First-principles data

## InGaZnO4 (amorphous), O atom (bonded to 2 Ga and 1 Zn; 2.67 Å from the defect) at an O vacancy holding one H (charge -1; as H on metal; the missing O was bonded to 1 Ga and 2 Zn; nearest metals Zn at 1.9 Å, Ga at 2.0 Å, Zn at 2.1 Å, Ga at 2.6 Å and Zn at 2.9 Å)
r2SCAN results
remark: not checked against measurements; a learned potential made the glass; metals trap two of the electrons, and in HSE06 such forms are almost never as stable as charge +1; includes a lasting rearrangement of the glass; without the cell's charged background, about 0.2 eV higher per unit of positive charge; with the core hole its sign may differ
initial-state O 1s binding-energy shift (relative to its element's mean in the defect-free film): 0.31 eV
initial-state O 1s binding-energy shift (relative to the same atom without the defect): -0.06 eV